Simulation summary

crystal; symmetry; case; functional; remark; result
BaSn; Cmcm; axis convention c < a < b; RPBE + Boltzmann transport with electron-phonon scattering; the same calculation in r2SCAN missed its lab check; "ρa(295 K), phonon-limited 59.3 micro-ohm cm; b-axis phonon-limited resistivity at 295 K 250 micro-ohm cm; ρc(295 K), phonon-limited 36.4 micro-ohm cm; phonon-limited ρ (295 K, from direction-averaged σ) 62.0 micro-ohm cm; phonon-limited electron mean free path at 295 K, calculated as ρλ divided by the phonon-limited resistivity 9.18 nm"
B2 RuGa; Pm-3m; -; PBEsol + Boltzmann transport with electron-phonon scattering; the same calculation in r2SCAN missed its lab check; "electron-phonon resistivity ρe-ph at T = 295 K 10.8 micro-ohm cm; phonon-limited electron mean free path at 295 K, calculated as ρλ divided by the phonon-limited resistivity 5.27 nm"
delta-AuSn; -; -; RPBE + Boltzmann transport with electron-phonon scattering; the same calculation in r2SCAN missed its lab check; "ρa(295 K), phonon-limited 11.9 micro-ohm cm; ρc(295 K), phonon-limited 17.1 micro-ohm cm; phonon-limited ρ (295 K, from direction-averaged σ) 13.3 micro-ohm cm; phonon-limited electron mean free path at 295 K, calculated as ρλ divided by the phonon-limited resistivity 8.62 nm"
BaPtSb; P-6m2; -; RPBE + Boltzmann transport with electron-phonon scattering; "the same calculation in r2SCAN missed its lab check; without dispersion, so weakly bound layers or chains may lie too far apart"; "ρa(295 K), phonon-limited 37.4 micro-ohm cm; ρc(295 K), phonon-limited 383 micro-ohm cm; phonon-limited ρ (295 K, from direction-averaged σ) 53.5 micro-ohm cm; phonon-limited electron mean free path at 295 K, calculated as ρλ divided by the phonon-limited resistivity 2.99 nm"
LiCu2Ge; Fm-3m; -; RPBE + Boltzmann transport; the same calculation in r2SCAN missed its lab check; "electron-phonon resistivity ρe-ph at T = 295 K 8.41 micro-ohm cm; electron-phonon resistivity ρe-ph at T = 373 K 10.8 micro-ohm cm; electron-phonon resistivity ρe-ph at T = 673 K 19.8 micro-ohm cm"
YAg; Pm-3m; -; r2SCAN + Boltzmann transport with electron-phonon scattering; this method missed its lab check; "electron-phonon resistivity ρe-ph at T = 295 K 17.5 micro-ohm cm; phonon-limited electron mean free path at 295 K, calculated as ρλ divided by the phonon-limited resistivity 7.17 nm"
LiPtIn2; Fm-3m; -; r2SCAN + Boltzmann transport with electron-phonon scattering; this method missed its lab check; "electron-phonon resistivity ρe-ph at T = 295 K 8.94 micro-ohm cm; phonon-limited electron mean free path at 295 K, calculated as ρλ divided by the phonon-limited resistivity 13.3 nm"
B19 MoRh; -; b is the shortest and c the longest lattice vector; RPBE + Boltzmann transport with electron-phonon scattering; "the same calculation in r2SCAN missed its lab check; the lattice has imaginary phonons at 295 K in one or more functionals"; "ρa(295 K), phonon-limited 14.5 micro-ohm cm; b-axis phonon-limited resistivity at 295 K 11.9 micro-ohm cm; ρc(295 K), phonon-limited 13.6 micro-ohm cm; phonon-limited ρ (295 K, from direction-averaged σ) 13.2 micro-ohm cm; phonon-limited electron mean free path at 295 K, calculated as ρλ divided by the phonon-limited resistivity 4.98 nm"
C11b WSi2; -; -; PBEsol + Boltzmann transport; the same calculation in r2SCAN missed its lab check; "ρa(295 K), phonon-limited 12.9 micro-ohm cm; ρc(295 K), phonon-limited 8.61 micro-ohm cm; phonon-limited electrical resistivity at 295 K, averaged over directions 11.0 micro-ohm cm"
full-Heusler LuPd2Sn; -; -; r2SCAN + Boltzmann transport with electron-phonon scattering; this method missed its lab check; "electron-phonon resistivity ρe-ph at T = 295 K 42.6 micro-ohm cm; phonon-limited electron mean free path at 295 K, calculated as ρλ divided by the phonon-limited resistivity 3.23 nm"
CaNi2Si; P6_3/mmc; -; RPBE + Boltzmann transport; the same calculation in r2SCAN missed its lab check; "ρa(295 K), phonon-limited 9.03 micro-ohm cm; ρc(295 K), phonon-limited 50.7 micro-ohm cm; phonon-limited electrical resistivity at 295 K, averaged over directions 12.4 micro-ohm cm"
CsCl-type TiRe; -; -; RPBE + Boltzmann transport; the same calculation in r2SCAN missed its lab check; "electron-phonon resistivity ρe-ph at T = 295 K 6.66 micro-ohm cm; electron-phonon resistivity ρe-ph at T = 373 K 8.62 micro-ohm cm; electron-phonon resistivity ρe-ph at T = 673 K 16.1 micro-ohm cm"
LuNi4B; P6/mmm; -; r2SCAN with spin–orbit coupling + Boltzmann transport; the same calculation in r2SCAN missed its lab check; "ρa(295 K), phonon-limited 27.3 micro-ohm cm; ρc(295 K), phonon-limited 10.2 micro-ohm cm; phonon-limited electrical resistivity at 295 K, averaged over directions 17.6 micro-ohm cm"
Heusler Rh2CuSn; Fm-3m; -; PBEsol + Boltzmann transport with electron-phonon scattering; the same calculation in r2SCAN missed its lab check; "electron-phonon resistivity ρe-ph at T = 295 K 4.76 micro-ohm cm; phonon-limited electron mean free path at 295 K, calculated as ρλ divided by the phonon-limited resistivity 28.3 nm"
hexagonal close-packed Os; -; -; RPBE + Boltzmann transport; -; "ρa(295 K), phonon-limited 9.03 micro-ohm cm; ρc(295 K), phonon-limited 6.11 micro-ohm cm; phonon-limited electrical resistivity at 295 K, averaged over directions 7.79 micro-ohm cm"
B2 PdIn; -; -; r2SCAN + Boltzmann transport; this method missed its lab check; "electron-phonon resistivity ρe-ph at T = 295 K 10.2 micro-ohm cm; electron-phonon resistivity ρe-ph at T = 373 K 13.0 micro-ohm cm; electron-phonon resistivity ρe-ph at T = 673 K 23.5 micro-ohm cm"
Zr2Zn; I4/mmm; -; r2SCAN + Boltzmann transport with electron-phonon scattering; "this method missed its lab check; the lattice has imaginary phonons at 295 K in one or more functionals"; "ρa(295 K), phonon-limited 49.3 micro-ohm cm; ρc(295 K), phonon-limited 79.1 micro-ohm cm; phonon-limited ρ (295 K, from direction-averaged σ) 56.4 micro-ohm cm; phonon-limited electron mean free path at 295 K, calculated as ρλ divided by the phonon-limited resistivity 2.09 nm"
B2 ZrRu; Pm-3m; -; PBEsol + Boltzmann transport with electron-phonon scattering; the same calculation in r2SCAN missed its lab check; "electron-phonon resistivity ρe-ph at T = 295 K 6.24 micro-ohm cm; phonon-limited electron mean free path at 295 K, calculated as ρλ divided by the phonon-limited resistivity 25.5 nm"
L12 Al3Lu; Pm-3m; -; r2SCAN + Boltzmann transport with electron-phonon scattering; this method missed its lab check; "electron-phonon resistivity ρe-ph at T = 295 K 6.78 micro-ohm cm; phonon-limited electron mean free path at 295 K, calculated as ρλ divided by the phonon-limited resistivity 19.5 nm"
D019 Al3Y; P6_3/mmc; -; r2SCAN + Boltzmann transport; this method missed its lab check; "ρa(295 K), phonon-limited 22.8 micro-ohm cm; ρc(295 K), phonon-limited 9.26 micro-ohm cm; phonon-limited electrical resistivity at 295 K, averaged over directions 15.3 micro-ohm cm"
Ta2N; P-3m1; -; r2SCAN + Boltzmann transport with electron-phonon scattering; this method missed its lab check; "ρa(295 K), phonon-limited 22.4 micro-ohm cm; ρc(295 K), phonon-limited 12.7 micro-ohm cm; phonon-limited ρ (295 K, from direction-averaged σ) 17.9 micro-ohm cm; phonon-limited electron mean free path at 295 K, calculated as ρλ divided by the phonon-limited resistivity 5.35 nm"
OsAl; Pm-3m; -; r2SCAN + Boltzmann transport; this method missed its lab check; "electron-phonon resistivity ρe-ph at T = 295 K 6.45 micro-ohm cm; electron-phonon resistivity ρe-ph at T = 373 K 8.31 micro-ohm cm; electron-phonon resistivity ρe-ph at T = 673 K 15.4 micro-ohm cm"
LuSi; Cmcm; -; r2SCAN + Boltzmann transport; this method missed its lab check; "ρa(295 K), phonon-limited 50.9 micro-ohm cm; b-axis phonon-limited resistivity at 295 K 30.6 micro-ohm cm; ρc(295 K), phonon-limited 9.27 micro-ohm cm; phonon-limited electrical resistivity at 295 K, averaged over directions 18.7 micro-ohm cm"
Heusler Ni2ZrIn; -; -; PBEsol + Boltzmann transport with electron-phonon scattering; the same calculation in r2SCAN missed its lab check; "electron-phonon resistivity ρe-ph at T = 295 K 45.1 micro-ohm cm; phonon-limited electron mean free path at 295 K, calculated as ρλ divided by the phonon-limited resistivity 2.32 nm"